Computed values

| Formula | Case | Theory | Remark | Result |
|---|---|---|---|---|
| clean tungsten (110) surface | reaction [S]* + AlCl3 → Cl* + [S]AlCl2* at a full inhibitor layer of butanethiol (bound by BuSH → C4H9* + S* + ½ H2; 2.7 per nm²), 1.48 nm² slab cell, gas phase at 10 Pa | transition-state theory on rev-vdW-DF2//r2SCAN+rVV10 | not checked against measurements; an unconfirmed saddle; the product can fall back, so it assumes a further step that takes 1 s; with estimated vibrations | log10 of net reaction events per site per second at 150 °C, disregarding competing reactions -11.9; log10 of net reaction events per site per second at 250 °C, disregarding competing reactions -9.6; log10 of net reaction events per site per second at 350 °C, disregarding competing reactions -8.2 |
| clean ruthenium (0001) surface | reaction Ru(EtCp)2 → C14H17Ru* + H* (by C-H scission; Ru(EtCp)2 = bis(ethylcyclopentadienyl)ruthenium) at a full inhibitor layer of acetic acid (bound by AcOH → C2H3O2* + ½ H2; 7.6 per nm²), 1.57 nm² slab cell, gas phase at 10 Pa | transition-state theory on optB88-vdW//r2SCAN+rVV10 | not checked against measurements; from a constrained structure, not a true saddle; the final products' energy is unknown; the inhibitors move aside, over an unknown barrier; with estimated vibrations | log10 of net reaction events per site per second at 150 °C, disregarding competing reactions -37.9; log10 of net reaction events per site per second at 250 °C, disregarding competing reactions -31.0; log10 of net reaction events per site per second at 350 °C, disregarding competing reactions -26.3 |
| methylated amorphous SiO2 (a model of SiOCH), with 2.8 Si-CH3 and 1.4 OH per nm² | reaction C3H9Si* + H2 → C3H10Si + H* at a full inhibitor layer of (diethylamino)trimethylsilane (bound by SiMe3(NEt2) + H* → SiC3H9* + C4H11N; 0.7 per nm²), 1.45 nm² cell, gas at 10 Pa | transition-state theory on ωB97M-V//r2SCAN+rVV10 | r2SCAN+rVV10 missed its lab check on layers' densities and losses; one patch of a glass that a learned potential made; the slab may have a lower form | log10 of net reaction events per site per second at 150 °C, disregarding competing reactions -29.5; log10 of net reaction events per site per second at 250 °C, disregarding competing reactions -23.4; log10 of net reaction events per site per second at 350 °C, disregarding competing reactions -19.2; log10 of net reaction events per site per second at 450 °C, disregarding competing reactions -16.1 |
| amorphous Si3N4 with 4.3 NH2 and 4.3 NH per nm² | reaction [C4H7O2]* + Mo(CO)6 → [C4H7O2]Mo(CO)5* + CO at a full inhibitor layer of butanoic acid (bound by nPrCOOH + NH2* → C4H7O2* + NH3; 4.3 per nm²), 1.16 nm² cell, gas at 10 Pa | transition-state theory on HSE06-D3(BJ)//r2SCAN+rVV10 | not checked against measurements; its edge-sharing tetrahedra may be unusually reactive; one patch of a glass that a learned potential made; the slab has a lower form; with estimated vibrations | log10 of net reaction events per site per second at 150 °C, disregarding competing reactions -11.7; log10 of net reaction events per site per second at 250 °C, disregarding competing reactions -9.5; log10 of net reaction events per site per second at 350 °C, disregarding competing reactions -8.0 |
| amorphous HfO2 with 6.7 OH per nm² | reaction O-H* + Ru(EtCp)(NC4H4) → O-Ru(EtCp)* + pyrrole (Ru(EtCp)(NC4H4) = (ethylcyclopentadienyl)(pyrrolyl)ruthenium), 1.19 nm² cell, gas at 10 Pa | transition-state theory on r2SCAN+rVV10 | this method missed its lab check on sticking probabilities; one patch of a glass that a learned potential made | log10 of net reaction events per site per second at 150 °C, disregarding competing reactions -9.7; log10 of net reaction events per site per second at 250 °C, disregarding competing reactions -4.7; log10 of net reaction events per site per second at 350 °C, disregarding competing reactions -1.9; log10 of net reaction events per site per second at 450 °C, disregarding competing reactions -1.7 |
| clean TiN (100) facet | reaction SiMe2(nBu)(NMe2) → C8H20NSi* + H* (by C-H scission, on the surface's metal atoms; SiMe2(nBu)(NMe2) = butyl(dimethylamino)dimethylsilane), 1.16 nm² slab cell, gas phase at 10 Pa | transition-state theory on rev-vdW-DF2//r2SCAN+rVV10 | this method missed its lab check on sticking probabilities; assumes that the H is carried off; crowded by its periodic images | log10 of net reaction events per site per second at 150 °C, disregarding competing reactions -6.5; log10 of net reaction events per site per second at 250 °C, disregarding competing reactions -6.0; log10 of net reaction events per site per second at 350 °C, disregarding competing reactions -5.7; log10 of net reaction events per site per second at 450 °C, disregarding competing reactions -5.4 |
| amorphous Al2O3 with 7.2 OH per nm², carrying the product of MoF6 → MoF5* + F* (with one of the surface's O pulled off it and onto the Mo in the product's settled form, so that the unit has no bond to the surface) | reaction MoOF5* + H2 → MoHF5(OH)*, 1.11 nm² slab cell, gas phase at 10 Pa | transition-state theory on r2SCAN+rVV10 | not checked against measurements; one patch of a glass that a learned potential made; the precursor's own reaction is doubtful; the product can fall back, so it assumes a further step that takes 1 s; the slab has a lower form; with estimated vibrations | log10 of net reaction events per site per second at 150 °C, disregarding competing reactions -26.6; log10 of net reaction events per site per second at 250 °C, disregarding competing reactions -23.7; log10 of net reaction events per site per second at 350 °C, disregarding competing reactions -21.8; log10 of net reaction events per site per second at 450 °C, disregarding competing reactions -20.4 |
| amorphous Ta2O5 with 4.7 OH per nm² | reaction O-H* + Mo(NtBu)2(NMe2)2 → O-Mo(NtBu)(NHtBu)(NMe2)2* (Mo(NtBu)2(NMe2)2 = bis(tert-butylimido)bis(dimethylamido)molybdenum), 1.27 nm² cell, gas at 10 Pa | transition-state theory on rev-vdW-DF2//r2SCAN+rVV10 | this method missed its lab check on sticking probabilities; a lower, reacted state exists; crowded by its periodic images; one patch of a glass that a learned potential made; the product can fall back, so it assumes a further step that takes 1 s; the slab has a lower form; with estimated vibrations | log10 of net reaction events per site per second at 150 °C, disregarding competing reactions 0.6; log10 of net reaction events per site per second at 250 °C, disregarding competing reactions -2.8; log10 of net reaction events per site per second at 350 °C, disregarding competing reactions -5.2; log10 of net reaction events per site per second at 450 °C, disregarding competing reactions -7.0 |